Computed values

At the r²SCAN level, the (100) TaRuCu2 surface in I4/mmm (5.4 Å film) shows a surface energy of 2.82 J/m2.

According to MGGAC, a (100) surface slab of NiAu5 (about 13 Å thick ({100} on the underlying tetragonal axes), with Cu for the outermost Au) has a work function of 4.65 eV.

At the SCAN+rVV10 level, Ag2Cu3 in R-3m (remark: doubtful: it includes the strain energy of another functional's geometry) shows a formation energy of 0.11 eV/atom.

According to r²SCAN, Zn_Ni (next to 4 Fe, 6 Ni and 2 Pd) in Fe2Pt2PdNi3 in P4mm (1 in 12) has a lattice constant a of 3.782 Å, a lattice constant c of 7.226 Å, a mean distance from the doped site to its 12 nearest neighbours of 2.609 Å and a change in volume per atom of 0.677 %.

According to HSE, Hf4Zr4C7N in Cm has a density of states within about 0.4 eV of the Fermi level of 0.122 states/eV per atom.

According to r²SCAN, YSc4Pd5 in P4/mmm has a lattice constant a of 3.350 Å, a lattice constant c of 16.53 Å, a density of 7.165 g/cm³, a mean distance to the nearest neighbour of 2.849 Å and a shortest distance between two atoms of 2.804 Å.

At the r2SCAN+SOC level, Bi_Pb in Y3PbC in Pm-3m (1 in 8) shows a density of states within about 0.4 eV of the Fermi level of 0.444 states/eV per atom.

At the DFT-LDA level, the (10-10) surface of La2PdAl6 in P-3m1 (21.0 Å film) shows a work function of 3.26 eV.

At the SevenNet-0 (machine-learned potential) level, the (110) surface of NiO2F in C2221 (4.0 Å film) shows a surface energy of 0.36 J/m2.

At the SOGGA level, the (110) W4Mo5 surface in I4/mmm (13.3 Å film) shows a work function of 4.69 eV.

At the r²SCAN level, Cd substituting for In in PdAu4In2 in Cmmm (1 in 8) shows a lattice constant a of 7.757 Å, a lattice constant b of 8.664 Å, a lattice constant c of 4.015 Å, a mean distance from the doped site to its 10 nearest neighbours of 2.922 Å and a change in volume per atom of -0.240 %.

At the GGA-PBEsol level, La6GeTe3S2 in C2/m shows a density of states within about 0.4 eV of the Fermi level of 0.478 states/eV per atom, a shear modulus (Hill average) of 35.18 GPa, a Young's modulus (Hill average) of 89.98 GPa, a Poisson's ratio (Hill average) of 0.279, a longitudinal speed of sound in a polycrystal of 4.237 km/s and a transverse speed of sound in a polycrystal of 2.347 km/s.